Computed values

compound; symmetry; case; theory; remark; surface formation energy [J m⁻²]; expt.
(010)-oriented orthorhombic CN₂Ta₃ surface; Amm2, No. 38; 18.3 Å thin film; DFT-PBE; doubtful: it includes the strain energy of another functional's geometry; 3.3; -
(010)-oriented monoclinic ordered In₀.₈Ga₀.₂P₀.₈As₀.₂ surface; Cm, No. 8; 6.2 Å thin film; SCAN; doubtful: it includes the strain energy of another functional's geometry; 0.7; -
(100)-oriented tetragonal AlCu₂IN₂ surface; I-4m2, No. 119; 7.6 Å thin film; PBE+D3(BJ); doubtful: it includes the strain energy of another functional's geometry; 0.7; -
(100)-oriented monoclinic AlNbO₄ surface; C2/m, No. 12; 5.8 Å thin film; SevenNet-0 (machine-learned potential); -; 0.6; -
(010)-oriented Ga-I surface; -; 3.8 Å thin film; PET-OMat-S (machine-learned potential); -; 0.5; Ga (Cmce): mean surface energy 0.767 J/m² (283 to 293 K)
(100)-oriented tetragonal HLaS surface; P4/nmm, No. 129; 4.1 Å thin film; r2SCAN+SOC; doubtful: it includes the strain energy of another functional's geometry; 0.8; -
(010)-oriented orthorhombic ordered W₀.₅Mo₀.₅ surface; Cmme, No. 67; 6.7 Å thin film; DFT-PBEsol; -; 3.4; -
(001)-oriented monoclinic CoCu₅ surface; P2/m, No. 10; 12.4 Å thin film; MACE-MPA-0 (machine-learned potential); -; 1.3; -
InGaAlP3; P3m1; (11-20) surface, 7.9 Å film; DFT-PBE; doubtful: it includes the strain energy of another functional's geometry; 0.7; -
(110)-oriented orthorhombic CoCuNi surface; Imm2, No. 44; 10.1 Å thin film; optB88-vdW; -; 2.1; -
(10-10)-oriented hexagonal HfRe₂ surface; P6₃/mmc, No. 194; 9.0 Å thin film; optB88-vdW; doubtful: it includes the strain energy of another functional's geometry; 3.1; -
AgInAsI; R3m; (11-20) surface, 6.5 Å film; DFT (LDA); -; 0.4; -
(001)-oriented orthorhombic PtSi surface; -; 9.0 Å thin film; MACE-MPA-0 (machine-learned potential); -; 1.4; -
Ga2PAs; P3m1; (11-20) surface, 3.9 Å film; PBE+D3(BJ); doubtful: it includes the strain energy of another functional's geometry; 0.7; -
(010)-oriented orthorhombic Ge₃Pd₅Pt surface; Amm2, No. 38; 17.3 Å thin film; PET-OMAD-S (machine-learned potential); -; 1.5; -
(010)-oriented orthorhombic AlO₂Rb surface; Pna2₁, No. 33; 4.0 Å thin film; SevenNet-0 (machine-learned potential); -; 1.1; -
(001)-oriented tetragonal AgO₄Sr₂ surface; I4/mmm, No. 139; 18.7 Å thin film; AM05; doubtful: the reference from which the result counts may be unsound; 0.7; -
(010)-oriented orthorhombic Si₄TaW surface; Cmmm, No. 65; 15.9 Å thin film; DFT-PBEsol; -; 2.5; -
(001)-oriented orthorhombic PdPtZn₂ surface; Cmcm, No. 63; 8.1 Å thin film; PET-OMAD-S (machine-learned potential); -; 1.6; -
wurtzite GaP; P63mc; (11-20) surface, 7.7 Å film; rSCAN; doubtful: it includes the strain energy of another functional's geometry; 0.8; GaP (zinc-blende, F-43m): surface energy 1.9 J/m² ((110) face)
Rb2SbBr6; Fm-3m; (111) surface, 6.1 Å film; DFT-PBEsol; -; 0.1; -
Ta2O5; Cmmm; (010) surface, 6.5 Å film; DFT-PBEsol; -; 0.8; -
(110)-oriented tetragonal Ag₂AuTi surface; P4/mmm, No. 123; 4.8 Å thin film; DFT-PBEsol; -; 1.1; -
(110)-oriented tetragonal HfO₄Si surface; I4₁/amd, No. 141; 9.4 Å thin film; DFT-PBE; -; 1.2; -